Computed values

Hf1 Ni3 Zn2 in P-3m1, #164 | DFT-PBEsol | elastic modulus C33: 265.5 GPa | elastic modulus C44: 26.64 GPa | Poisson's ratio (Hill): 0.421 | longitudinal sound velocity vl (polycrystalline): 4.433 km/s | speed of sound (shear waves, polycrystal): 1.640 km/s | Debye temperature ΘD from the average sound velocity: 236.9 K
Al2 B6 N5 P3 in P3m1, #156 | DFT-PBEsol | elastic modulus C33: 580.5 GPa | elastic modulus C44: 113.8 GPa | Poisson's ratio (Hill): 0.233
Ge2 Ni1 Y6 in P-62m, #189 | DFT-r2SCAN | elastic modulus C33: 81.82 GPa | elastic modulus C44: 43.66 GPa | Poisson's ratio (Hill): 0.327 | longitudinal sound velocity vl (polycrystalline): 4.227 km/s | speed of sound (shear waves, polycrystal): 2.143 km/s | Debye temperature ΘD from the average sound velocity: 244.2 K
Cu2 Hf1 Si2 in I4/mmm, #139 | DFT-PBEsol | elastic modulus C33: 255.8 GPa | elastic modulus C44: 71.91 GPa | Poisson's ratio (Hill): 0.313 | longitudinal sound velocity vl (polycrystalline): 5.410 km/s | speed of sound (shear waves, polycrystal): 2.824 km/s | Debye temperature ΘD from the average sound velocity: 391.5 K
Ir2 Mg1 Zn6 in R-3m, #166 | DFT-PBEsol | elastic modulus C33: 296.1 GPa | elastic modulus C44: 54.86 GPa | Poisson's ratio (Hill): 0.305 | longitudinal sound velocity vl (polycrystalline): 4.735 km/s | speed of sound (shear waves, polycrystal): 2.506 km/s | Debye temperature ΘD from the average sound velocity: 347.9 K
Cu8 In1 in I4/mmm, #139 | DFT-PBEsol | elastic modulus C33: 185.4 GPa | elastic modulus C44: 76.70 GPa | Poisson's ratio (Hill): 0.355 | longitudinal sound velocity vl (polycrystalline): 4.790 km/s | speed of sound (shear waves, polycrystal): 2.271 km/s | Debye temperature ΘD from the average sound velocity: 329.1 K
Al2SiS in I-42d | DFT-PBEsol | elastic modulus C33: 103.1 GPa | elastic modulus C44: 42.52 GPa | Poisson's ratio (Hill): 0.294 | longitudinal sound velocity vl (polycrystalline): 7.177 km/s | speed of sound (shear waves, polycrystal): 3.877 km/s | Debye temperature ΘD from the average sound velocity: 462.8 K
Au1 Br6 Cs2 Mn1 in I4/mmm, #139 | DFT-PBEsol | elastic modulus C33: 39.13 GPa | elastic modulus C44: 5.87 GPa | maximum local spin moment: 3.751 Bohr magnetons | Poisson's ratio (Hill): 0.279 | longitudinal sound velocity vl (polycrystalline): 2.183 km/s | speed of sound (shear waves, polycrystal): 1.209 km/s
S1 Sb4 Sc5 in I4/mmm, #139 | DFT-PBEsol | elastic modulus C33: 182.0 GPa | elastic modulus C44: 27.65 GPa | Poisson's ratio (Hill): 0.267 | longitudinal sound velocity vl (polycrystalline): 4.932 km/s | speed of sound (shear waves, polycrystal): 2.780 km/s | Debye temperature ΘD from the average sound velocity: 323.6 K
Hf2Ni4ZnGa in P-3m1 | DFT-PBEsol | elastic modulus C33: 269.7 GPa | elastic modulus C44: 63.71 GPa | Poisson's ratio (Hill): 0.335 | longitudinal sound velocity vl (polycrystalline): 4.864 km/s | speed of sound (shear waves, polycrystal): 2.422 km/s | Debye temperature ΘD from the average sound velocity: 336.6 K
Ag1 W6 in R-3, #148 | DFT-PBEsol | elastic modulus C33: 500.6 GPa | elastic modulus C44: 99.62 GPa | Poisson's ratio (Hill): 0.328 | longitudinal sound velocity vl (polycrystalline): 4.918 km/s | speed of sound (shear waves, polycrystal): 2.487 km/s | Debye temperature ΘD from the average sound velocity: 330.9 K
Cd1 Hg1 S1 Se1 in P3m1, #156 | DFT-PBEsol | elastic modulus C33: 87.85 GPa | elastic modulus C44: 12.79 GPa | Poisson's ratio (Hill): 0.375
Ga2 Si1 Te1 in I-42d, #122 | DFT-PBEsol | elastic modulus C33: 88.88 GPa | elastic modulus C44: 39.49 GPa | Poisson's ratio (Hill): 0.266 | longitudinal sound velocity vl (polycrystalline): 4.561 km/s | speed of sound (shear waves, polycrystal): 2.575 km/s | Debye temperature ΘD from the average sound velocity: 288.5 K
Co4 Ge6 Sr1 in I-42m, #121 | DFT-PBEsol | elastic modulus C33: 277.5 GPa | elastic modulus C44: 87.90 GPa | Poisson's ratio (Hill): 0.275 | longitudinal sound velocity vl (polycrystalline): 5.491 km/s | speed of sound (shear waves, polycrystal): 3.061 km/s | Debye temperature ΘD from the average sound velocity: 409.4 K
Be1 Cl4 Cu2 in I-42m, #121 | DFT-r2SCAN | elastic modulus C33: 52.81 GPa | elastic modulus C44: 18.22 GPa | Poisson's ratio (Hill): 0.339 | longitudinal sound velocity vl (polycrystalline): 3.838 km/s | speed of sound (shear waves, polycrystal): 1.895 km/s | Debye temperature ΘD from the average sound velocity: 233.4 K
MgY2MnB in P4/mmm | DFT-PBEsol | elastic modulus C33: 172.7 GPa | elastic modulus C44: 37.91 GPa | maximum local spin moment: 2.310 Bohr magnetons | Poisson's ratio (Hill): 0.227 | longitudinal sound velocity vl (polycrystalline): 5.521 km/s | speed of sound (shear waves, polycrystal): 3.281 km/s
Ga2 Rh2 Sr1 in I4/mmm, #139 | DFT-PBEsol | elastic modulus C33: 112.6 GPa | elastic modulus C44: 37.82 GPa | Poisson's ratio (Hill): 0.296 | longitudinal sound velocity vl (polycrystalline): 4.298 km/s | speed of sound (shear waves, polycrystal): 2.311 km/s | Debye temperature ΘD from the average sound velocity: 289.0 K
Fe1 Pt1 Sb2 Ti2 in I-42d, #122 | DFT-PBEsol | elastic modulus C33: 247.7 GPa | elastic modulus C44: 67.84 GPa | Poisson's ratio (Hill): 0.316 | longitudinal sound velocity vl (polycrystalline): 5.184 km/s | speed of sound (shear waves, polycrystal): 2.690 km/s | Debye temperature ΘD from the average sound velocity: 342.2 K
Al1 C3 Ti2 W2 in P6_3mc, #186 | DFT-PBEsol | elastic modulus C33: 396.0 GPa | elastic modulus C44: 180.4 GPa | Poisson's ratio (Hill): 0.208
Sc3RuGa2Zn3 in P-62m | DFT-r2SCAN | elastic modulus C33: 126.8 GPa | elastic modulus C44: 53.51 GPa | Poisson's ratio (Hill): 0.340 | longitudinal sound velocity vl (polycrystalline): 4.828 km/s | speed of sound (shear waves, polycrystal): 2.380 km/s | Debye temperature ΘD from the average sound velocity: 307.8 K
Au1 Cl2 K1 in P6_3/mmc, #194 | DFT-PBEsol | elastic modulus C33: 24.86 GPa | elastic modulus C44: 0.88 GPa | Poisson's ratio (Hill): 0.427 | longitudinal sound velocity vl (polycrystalline): 1.980 km/s | speed of sound (shear waves, polycrystal): 0.706 km/s | Debye temperature ΘD from the average sound velocity: 71.40 K
Al1 Hf2 Mg1 Ni4 in P-3m1, #164 | DFT-PBEsol | elastic modulus C33: 235.9 GPa | elastic modulus C44: 59.70 GPa | Poisson's ratio (Hill): 0.322 | longitudinal sound velocity vl (polycrystalline): 5.014 km/s | speed of sound (shear waves, polycrystal): 2.567 km/s | Debye temperature ΘD from the average sound velocity: 351.7 K
Ga2SnTe in I-42d | DFT-PBEsol | elastic modulus C33: 65.23 GPa | elastic modulus C44: 29.89 GPa | Poisson's ratio (Hill): 0.268
Al3 F4 Ga1 S4 in P3m1, #156 | rVV10 | elastic modulus C33: 37.33 GPa | elastic modulus C44: 11.15 GPa | highest zone-center phonon frequency of the computed cell: 777.7 cm^-1 | ΔE_mix vs. P3m1 GaSF and P3m1 AlSF: 0.715 meV/atom | Poisson's ratio (Hill): 0.275
Au1 Co2 Cu3 Sn6 in P312, #149 | DFT-PBEsol | elastic modulus C33: 189.1 GPa | elastic modulus C44: 62.08 GPa | Poisson's ratio (Hill): 0.325 | longitudinal sound velocity vl (polycrystalline): 4.230 km/s | speed of sound (shear waves, polycrystal): 2.154 km/s | Debye temperature ΘD from the average sound velocity: 272.9 K
In1 Ru1 Sc1 in P-62m, #189 | DFT-PBEsol | elastic modulus C33: 140.8 GPa | elastic modulus C44: 45.45 GPa | Poisson's ratio (Hill): 0.425
Pb5 S4 Se1 in I4/m, #87 | DFT-PBEsol | elastic modulus C33: 146.9 GPa | elastic modulus C44: 18.93 GPa | Poisson's ratio (Hill): 0.269 | longitudinal sound velocity vl (polycrystalline): 3.592 km/s | speed of sound (shear waves, polycrystal): 2.019 km/s | Debye temperature ΘD from the average sound velocity: 225.1 K
C2 Hf7 N5 in I4/mmm, #139 | DFT-PBEsol | elastic modulus C33: 597.2 GPa | elastic modulus C44: 155.1 GPa | Poisson's ratio (Hill): 0.224
Te2As2S in R-3m | rVV10 | elastic modulus C33: 42.53 GPa | elastic modulus C44: 17.37 GPa | Poisson's ratio (Hill): 0.251
As4 Ni3 Pd1 Sr2 in P-4m2, #115 | DFT-PBEsol | elastic modulus C33: 172.7 GPa | elastic modulus C44: 54.80 GPa | Poisson's ratio (Hill): 0.309
Ba1 Mg1 O8 S2 in R-3, #148 | DFT-r2SCAN | elastic modulus C33: 70.99 GPa | elastic modulus C44: 44.75 GPa | Poisson's ratio (Hill): 0.234 | longitudinal sound velocity vl (polycrystalline): 5.343 km/s | speed of sound (shear waves, polycrystal): 3.149 km/s | Debye temperature ΘD from the average sound velocity: 446.3 K
Mn3Si4 in I4/mmm | DFT-PBEsol | elastic modulus C33: 426.4 GPa | elastic modulus C44: 80.23 GPa | maximum local spin moment: 0.000 Bohr magnetons | Poisson's ratio (Hill): 0.297 | longitudinal sound velocity vl (polycrystalline): 7.829 km/s | speed of sound (shear waves, polycrystal): 4.210 km/s